hydroxylated hexagonal La2O3(0001), with 10.0 OH per nm², surface O atom (bonded to H and 2 La, and to Zr of the adsorbate; donating an H bond to O; 0.1 Å above the adsorbate-free surface's top heavy atom) beside the adsorbed product of the step O-H* + ZrCp(NMe2)3 → O-Zr(C5H5)(NMe2)2* + HNMe2, coverage 0.83 per nm² / r²SCAN ΔSCF on r²SCAN+rVV10 geometries (remark: its lab check passed, but had no case like this; one of several forms of this termination; the surface is metastable, as it has a lower form; the product may have lower forms; a little less sure, as it converged slowly) / BE(O 1s) relative to E_vac of the surface prior to adsorption (single-line experimental calibration): 534.59 eV
AlN (P63mc), Se on N's site at the prismatic stacking fault on (11-20), with a shift of 1/2[1-101], charge +1 / r²SCAN (remark: not checked against measurements) / segregation energy at the site closest to the fault plane (negative = bound): -0.627 eV
diamond cubic Si (Fd-3m), C on Si's site next to N on Si's site, charge -1, C3v symmetry, local vibrational mode: the highest of 2, 2-fold degenerate / HSE06 at r²SCAN's lattice / harmonic vibrational frequency (64-site supercell, single k-point): 798 cm-1
dried amorphous SiO2, with strained, exposed Si and 1.4 free OH per nm², reaction SiH3Cl → SiH3* + Cl* (opening one of the surface's Si-O bonds), 1.45 nm² cell, gas at 10 Pa / transition-state theory on optB88-vdW//r²SCAN+rVV10 (remark: r2SCAN+rVV10 missed its lab check on sticking probabilities; an unconfirmed saddle; one patch of a glass that a learned potential made; the product can fall back, so it assumes a further step that takes 1 s; the slab has a lower form; with estimated vibrations) / log10 of the net rate per site in s⁻¹ at 150 °C, for this reaction in the absence of competing ones: 1.8 / log10 of the net rate per site in s⁻¹ at 250 °C, for this reaction in the absence of competing ones: -0.1 / log10 of the net rate per site in s⁻¹ at 350 °C, for this reaction in the absence of competing ones: -2.1 / log10 of the net rate per site in s⁻¹ at 450 °C, for this reaction in the absence of competing ones: -3.6
a-WO3 surface (4.1 OH nm⁻²) representing the native oxide of tungsten, reaction O-H* + Hf(NEtMe)4 → O-Hf(NEtMe)3* + HNEtMe (Hf(NEtMe)4 = tetrakis(ethylmethylamido)hafnium), 1.46 nm² supercell, gas pressure 10 Pa / transition-state theory on HSE06-D3(BJ)//r²SCAN+rVV10 (remark: r2SCAN+rVV10 missed its lab check on sticking probabilities; an upper limit; no saddle was found; one patch of a glass that a learned potential made) / lg of the reactive collision probability at the surface at 250 °C: 0.0
Cu-decorated Σ5 (310)[001] symmetric tilt grain boundary in bcc Mo, sitting substitutionally on Mo positions, solute excess counted as 3.19 solute atoms per nm² / LAK + Landauer transport (remark: the same calculation in r2SCAN missed its lab check on pure metals' clean boundaries; the solute changed the boundary's structure; may not be converged) / added area-specific resistance vs. the undoped boundary: 0.222 fΩ m² / area-specific resistance: 0.926 fΩ m² / average probability of electron reflection: 52.3 % / area-normalised Landauer conductance, G/A: 0.5648 ×10¹⁵ S/m²
amorphous InGaZnO4 of low density (5.24 g/cm³), O atom (bonded to 2 In and 1 Ga; 3.67 Å from the defect) at an O vacancy holding one H (charge +1; as H on metal; the missing O was bonded to 2 Ga and 1 Zn; nearest metals Ga at 1.7 Å, Zn at 1.8 Å, Ga at 2.8 Å, Zn at 3.4 Å and Ga at 3.7 Å) / LAK on r²SCAN geometries (remark: such values missed their lab check; a learned potential made the glass; the structure isn't a minimum in HSE06; includes a lasting rearrangement of the glass) / NQCC C_Q for ¹⁷O: 4.48 MHz
alpha-silicon nitride, point defect Ag_i / HSE06 (remark: a lower state may be missing; a charge may not be stable; this method missed its lab check on levels) / luminescence band width at 300 K for capture of a hole by the defect with charge 0: 0.63 eV
near-interface Si dangling bond with three C neighbours at nitrided SiO2 on the (0001) and (000-1) faces of 4H-SiC, 0.7 Å into the 4H-SiC from interface 1, the Si face, (0001), of 4H-SiC against nitrided SiO2, total charge 0, reaction: Si• + HF → Si-F + H / LC-ωPBE (remark: one path at one site in one model; the reactants have a lower arrangement; not checked against measurements) / ΔE‡ (forward): 0.98 eV
pristine Au(111), ordered monolayer of the thiol C11H25NS (R-SH → RS* + ½ H2, R = 11-aminoundecyl), areal density 5.49 nm⁻², 2-molecule supercell / BEEF-vdW on rev-vdW-DF2 geometries (remark: this kind of calculation missed its lab check; without the metal adatoms that real thiolates bind; such changes were mostly too negative; without the herringbone reconstruction) / work function change upon coating: -0.49 eV
reaction 5 MoO2Br2(g) + 8 SiCl4(g) + 21 H2(g) → Mo5Si3(s) + 5 SiBr2Cl2(g) + 22 HCl(g) + 10 H2O(g) / CCSD(T) with measured sublimation enthalpies and rev-vdW-DF2's formation energy of the solid / ΔH(298 K) of reaction: 3.48 eV
elementary step CH3CH* + * → CH2CH* + H* on Ir(111) / harmonic transition-state theory on RPBE//rev-vdW-DF2 / log10 of the forward rate constant in s⁻¹ at 200 °C: 8.9 / log10 of the forward rate constant in s⁻¹ at 300 °C: 9.6 / log10 of the forward rate constant in s⁻¹ at 400 °C: 10.1 / common logarithm of the rate constant of the back reaction in s⁻¹ per site, at 300 °C and unit coverages: 7.7
hydroxylated monoclinic ZrO2(-111), with 4.5 bridging OH per nm², reaction Ru(tmm)(CO)3 → Ru(tmm)(CO)2* + CO (Ru(tmm)(CO)3 = tricarbonyl(trimethylenemethane)ruthenium) at a full inhibitor layer of (dimethylamino)trimethylsilane (bound by SiMe3(NMe2) + H* → SiC3H9* + C2H7N; 3.0 per nm²), less one molecule per cell,, 1.33 nm² cell / r²SCAN+rVV10 (remark: not checked against measurements; an unconfirmed saddle) / E_TS relative to the separated reactants: 1.07 eV / activation barrier relative to the adsorbed state: 1.89 eV / inhibitor-induced shift in transition-state energy (inhibited minus uninhibited surface, each at its best site): 0.37 eV
SiH4 on an a-Al2O3 surface with an OH density of 7.2 nm⁻², undissociated, 0.90 molecules/nm² / RPA@PBEsol//r²SCAN+rVV10 (remark: not checked against measurements; one small patch, and a learned potential made the glass; the surface is metastable, as it has a lower form; a bond of the surface opens) / E_ads (negative for stable adsorption): -0.30 eV
amorphous phase of In-Ga-Zn-O with 4:2:3 cation stoichiometry, Zn atom (neighbours O at 1.94, 1.96 and 2.24 Å; H at 1.61 Å; nearest metal Zn at 2.57 Å; 1.61 Å from the defect) at interstitial H (charge -1; as H on metal; nearest metals Zn at 1.6 Å, Zn at 2.0 Å, Ga at 2.5 Å, In at 3.2 Å and In at 3.2 Å) / LAK on r²SCAN geometries (remark: such values missed their lab check; a learned potential made the glass; usually not the lowest form at this charge) / C_Q(⁶⁷Zn): 34.0 MHz / asymmetry parameter of the nuclear quadrupole interaction: 0.64
conversion of adsorbed TiF4 and adsorbed AlH3 into adsorbed AlH3F and adsorbed TiF3 on Al-terminated Al3Ti(110) / optB88-vdW//rev-vdW-DF2 (remark: the same calculation in rev-vdW-DF2 missed its lab check) / E_act vs. separately adsorbed reactants: 1.06 eV
gas-phase reaction AsH2(tBu) + HF → AsH(tBu)F + H2 / transition-state theory on CCSD(T)//PBE0-D3(BJ) (remark: not checked against measurements; the barrier from the reactants' complex may be much higher) / log10 of the rate per molecule in s⁻¹ at a co-reactant partial pressure of 100 Pa and 200 °C: -21.2 / log10 of the rate per molecule in s⁻¹ at a co-reactant partial pressure of 100 Pa and 300 °C: -17.0 / log10 of the rate per molecule in s⁻¹ at a co-reactant partial pressure of 100 Pa and 400 °C: -14.0
pristine W(110), ordered monolayer of the sulfonic acid C10H5F17O3S (R-SO3H → RSO3* + ½ H2, R = 1H,1H,2H,2H-perfluorodecyl), areal density 3.54 nm⁻², 1-molecule supercell / r²SCAN+rVV10 on rev-vdW-DF2 geometries (remark: this kind of calculation missed its lab check; such changes were mostly too negative) / work function change upon coating: -1.35 eV
product adduct of the vapor-phase abstraction step MoF6 + SiH3 → MoF5 + SiH3F, spin-1/2 state / PW6B95-D3(BJ)//ωB97X-D3(BJ) (remark: not checked against measurements) / enthalpy relative to the separated reactants at 298 K: -310.0 kJ/mol
P at the Rh(111)/TaN(0001) coincidence interface with Ta-terminated WC-type TaN, areal solute density 1/1.00 nm⁻², commensurate 16:13 surface cells, θ = 13.9°, ε(TaN) = 1.5%, 1.5% / RPBE (remark: the same calculation in r2SCAN missed its lab check; an idealized interface, with no sites tried inside the TaN; the conductor would break within itself first) / Δ(2γ_int) per solute atom in the Rice-Wang model, solute on the Rh fracture surface (negative = embrittling): -1.12 eV
amorphous In-Ga oxide (In:Ga = 1:1), O atom (bonded to 1 In and 2 Ga; to 2 In and 2 Ga without the defect; 3.54 Å from the defect) at an O vacancy holding two H (charge 0; as two H on metals; the missing O was bonded to 1 In and 2 Ga; nearest metals Ga at 1.8 Å, In at 2.1 Å, Ga at 2.9 Å, Ga at 3.0 Å and Ga at 3.3 Å) / r²SCAN (remark: such values missed their lab check; a learned potential made the glass; includes a lasting rearrangement of the glass) / NQCC C_Q for ¹⁷O: 4.63 MHz / asymmetry parameter of the nuclear quadrupole interaction: 0.69
conversion of adsorbed Ta(CH3)3Cl and adsorbed AlH(CH3)2Cl into adsorbed Ta(CH3)4Cl and adsorbed AlH(CH3)Cl on Al-terminated Al3Ta(110) / harmonic transition-state theory on r²SCAN+rVV10//rev-vdW-DF2 (remark: the same calculation in rev-vdW-DF2 missed its lab check on barriers; close to its periodic image, so may depend on the cell's size) / log10 of the forward reaction rate per site in s⁻¹ at unit coverages and 200 °C: -10.5 / log10 of the forward reaction rate per site in s⁻¹ at unit coverages and 300 °C: -6.7 / log10 of the forward reaction rate per site in s⁻¹ at unit coverages and 400 °C: -4.1 / common logarithm of the rate constant of the back reaction in s⁻¹ per site, at 300 °C and unit coverages: -0.6
Ta(CH2)(CH3) surface species on a TaSi2(10-12) slab with silicon termination / r²SCAN+rVV10//rev-vdW-DF2 (remark: the same calculation in rev-vdW-DF2 missed its lab check) / formation energy relative to Ta(s), CH4(g) and H2(g): 0.76 eV
pentatungsten trisilicide (W5Si3) (I4/mcm, no. 140), point defect Si_W, W at the 16k position / RPBE + dilute-defect thermodynamics (remark: not checked against measurements) / low-T effective defect formation energy, E_f^eff, for the on-stoichiometry crystal: 2.12 eV
gas-phase reaction Si(OMe)3(Me-amd) → Si(OMe)2(Me-amd) + OMe, Me-amd: N,N'-dimethylacetamidinato / CCSD(T)//PBE0-D3(BJ) (remark: not checked against measurements) / BDE at 298 K: 466.3 kJ/mol
Al4 Zr5 (P63/mcm, no. 193), structure optimized with r2SCAN / r²SCAN+SOC / (ρ₀λ)_a, constant mean free path: 29.6 ×10⁻¹⁶ Ω m² / (ρ₀λ)_c, constant mean free path: 11.9 ×10⁻¹⁶ Ω m² / ρλ product (constant mean free path, from the direction-averaged conductivity): 19.8 ×10⁻¹⁶ Ω m²
gaseous Ge(OH)4 / PBE0-D3(BJ) / R(Ge-O), central atom-ligand: 1.750 angstrom / q_IAO of the central Ge: 1.70 e / QTAIM atomic charge q(Ge) at the central atom: 2.50 e
ion-pair production in the gas phase (e + NbF2Cl → NbFCl⁺ + F⁻ + e) / r²SCAN-D4//ωB97X-D3(BJ) (remark: not checked against measurements) / thermodynamic threshold (T = 0 K): 10.80 eV
an isolated pair of neutral K and Tc atoms, lowest electronic state found, relative to the separate atoms / scalar-relativistic ωB97M-V (remark: not checked against measurements) / pair interaction energy at an interatomic distance of 0.25 Å: 8686.2 eV / pair interaction energy at an interatomic distance of 0.3 Å: 5761.0 eV / pair interaction energy at an interatomic distance of 0.35 Å: 3985.0 eV / pair interaction energy at an interatomic distance of 0.4 Å: 2759.9 eV / pair interaction energy at an interatomic distance of 0.45 Å: 1977.0 eV / pair interaction energy at an interatomic distance of 0.5 Å: 1458.3 eV
amorphous phase of In-Ga-Zn-O with 2:2:1 cation stoichiometry, Zn atom (bonded to 4 O at 1.89 to 2.08 Å), melt-quench model no. 2, without defects / r²SCAN (remark: such values missed their lab check; a learned potential made the glass) / C_Q(⁶⁷Zn): 23.0 MHz / asymmetry parameter of the nuclear quadrupole interaction: 0.42
tetragonal (P42/nmc) HfO2 with Dy on 12.5% of the cation sites and compensating vacancies on 3.12% of the O sites, stress-free, one quasi-random Hf28Dy4O62 cell / HSE06 (remark: not checked against measurements; the tetragonal cell is distorted, and is tetragonal only on average; 4f levels left out) / calculated VBM–CBM gap (counting any defect levels): 5.94 eV
amorphous In-Ga-Zn oxide (In:Ga:Zn = 2:3:1), 102 O atoms, defect-free, quenched sample 1 / r²SCAN (remark: not checked against measurements; a learned potential made the glass) / mean initial-state O 1s core-level shift (CLS) of the 5 sites with 2 Ga and 1 Zn nearest neighbours, relative to the mean binding energy of all O sites: -0.18 eV / mean initial-state 1s binding energy of the 10 O atoms bound to 3 Ga minus that of all O atoms: 0.52 eV / mean initial-state O 1s core-level shift (CLS) of the 12 sites with 2 In and 1 Ga nearest neighbours, relative to the mean binding energy of all O sites: -0.20 eV / mean initial-state O 1s core-level shift (CLS) of the 4 sites with 2 In and 2 Ga nearest neighbours, relative to the mean binding energy of all O sites: 0.47 eV / average initial-state O 1s XPS chemical shift from the overall mean binding energy for the 5 atoms coordinated to 2 In, 1 Ga and 1 Zn: 0.02 eV / mean initial-state 1s binding energy of the 5 O atoms bound to 3 In minus that of all O atoms: -0.51 eV